{"compound": "the aqueous equilibrium [Ce(HO2)(H2O)7]³⁺ + HO2⁻ ⇌ [Ce(HO2)2(H2O)5]²⁺ + 2 H2O", "system": "ligand, in any protonation state: peroxide", "method": "PBE0-D3(BJ)/SMD//B3LYP-D4 with no outer waters", "remark": "the same calculation in ωB97M-V/SMD missed its lab check; the method's mean absolute error on like measurements is 8.8 log units", "log stability constant (log₁₀ K) at 25 °C": 23.1}
{"compound": "aqueous-phase ligand exchange equilibrium [Co(H2O)6]³⁺ + C3H4N2 ⇄ [Co(C3H4N2)(H2O)5]³⁺ + H2O", "system": "ligand, in any protonation state: imidazole", "method": "PBE0-D3(BJ)/SMD//B3LYP-D4 with 12 explicit outer waters", "remark": "the same calculation in ωB97M-V/SMD missed its lab check; the method's mean absolute error on like measurements is 2.2 log units; a ligand is largely a radical, so the oxidation state is only formal; a species may have a lower form", "log stability constant (log₁₀ K) at 25 °C": 2.3}
{"compound": "the aqueous equilibrium [Mo(H2O)6]³⁺ + F⁻ ⇌ [MoF(H2O)5]²⁺ + H2O", "method": "r²SCAN-D4/SMD//B3LYP-D4 with no outer waters", "remark": "the same calculation in ωB97M-V/SMD missed its lab check; the method's mean absolute error on like measurements is 8.8 log units", "log stability constant (log₁₀ K) at 25 °C": 23.6}
{"compound": "aqueous ligand exchange [TiCl2(H2O)4]²⁺ + Cl⁻ → [TiCl3(H2O)3]⁺ + H2O", "method": "DLPNO-CCSD(T)/CBS//B3LYP-D4 plus ωB97M-V/SMD solvation with no outer waters", "remark": "the same calculation in ωB97M-V/SMD missed its lab check; the method's mean absolute error on like measurements is 9.5 log units", "log stability constant (log₁₀ K) at 25 °C": 17.1}
{"compound": "ligand substitution [Cu(H2O)6]²⁺ + C2H2N3⁻ ⇄ [Cu(C2H2N3)(H2O)5]⁺ + H2O in aqueous medium", "system": "ligand, in any protonation state: 1,2,4-triazole", "method": "ωB97M-V/SMD//B3LYP-D4 with 12 explicit outer waters", "remark": "this method missed its lab check; the method's mean absolute error on like measurements is 1.8 log units", "log stability constant (log₁₀ K) at 25 °C": 8.3, "standard free energy of reaction (ΔG°_r, 25 °C) [kJ/mol]": -47.1}
{"compound": "aqueous complexation of [Bi(H2O)8]³⁺ with the dianion C6H4O2²⁻ yielding [Bi(C6H4O2)(H2O)3]⁺ plus 5 H2O", "system": "ligand, in any protonation state: catecholate", "method": "PBE0-D3(BJ)/SMD//B3LYP-D4 with no outer waters", "remark": "the same calculation in ωB97M-V/SMD missed its lab check; the method's mean absolute error on like measurements is 8.8 log units", "log stability constant (log₁₀ K) at 25 °C": 43.2}
{"compound": "aqueous equilibrium [In(HO2)(H2O)5]²⁺ + HO2⁻ ⇌ [In(HO2)2(H2O)5]⁺", "system": "ligand, in any protonation state: peroxide", "method": "DLPNO-CCSD(T)/CBS//B3LYP-D4 plus ωB97M-V/SMD solvation with no outer waters", "remark": "the same calculation in ωB97M-V/SMD missed its lab check; the method's mean absolute error on like measurements is 9.5 log units", "log stability constant (log₁₀ K) at 25 °C": 12.5}
{"compound": "aqueous equilibrium [Ga(H2O)6]³⁺ + C2H4O7P2⁴⁻ ⇌ [Ga(C2H5O7P2)(OH)(H2O)2]⁻ + 3 H2O", "system": "ligand, in any protonation state: 1-hydroxyethane-1,1-diphosphonate", "method": "LC-ωPBE-D3(BJ)/SMD//B3LYP-D4 with no outer waters", "remark": "the same calculation in ωB97M-V/SMD missed its lab check; the method's mean absolute error on like measurements is 8.8 log units", "log stability constant (log₁₀ K) at 25 °C": 53.7}